Simulation summary

PBEsol ΔSCF on r2SCAN+rVV10 geometries run on OH-terminated m-HfO2(-111) (terminal OH: 2.3 nm⁻², bridging OH: 2.3 nm⁻²), surface Hf atom (bonded to 6 O, and to O of the adsorbate; 1.9 Å below the adsorbate-free surface's top heavy atom; one of 2 alike) beside intact adsorbed 2,2,6,6-tetramethyl-3,5-heptanedione (enol), 0.57 nm⁻² coverage (remark: its lab check passed, but had no case like this; at best metastable, as a reacted form is lower; less sure for a transition metal in a compound) finished: hafnium 4f7/2 core-electron binding energy shift (ΔCEBE) from the same level in the substrate = 0.15 eV